{"formula": "O vacancy in the near-interface region of SiO₂ on strained Si₀.₇₅Ge₀.₂₅(001) (matched to Si)", "case": "Si₀.₇₅Ge₀.₂₅ side of interface 2, depth 0.2 Å, 2 Si first neighbours", "xc": "HISS", "remark": "one site in one model; one charge is only metastable; a charge may be bound only by the small cell; the same calculation in HSE06 missed its lab check", "transition level above valence band of Si0.75Ge0.25 (+2/+1) [eV]": -1.00, "transition level above valence band of Si0.75Ge0.25 (+1/0) [eV]": -0.84}
{"formula": "Si₂Ge≡Si• centre near the HfO₂/SiO₂/Si₀.₇₅Ge₀.₂₅(001) interface, Si₀.₇₅Ge₀.₂₅ pseudomorphically strained to Si", "case": "interface 1 (upper (001) face of Si₀.₇₅Ge₀.₂₅ under SiO₂), 0.5 Å into Si₀.₇₅Ge₀.₂₅", "xc": "HISS", "remark": "one site in one model; one charge is only metastable; the same calculation in HSE06 failed its lab check on Si and SiC", "transition level above valence band of Si0.75Ge0.25 (+1/0) [eV]": -0.05}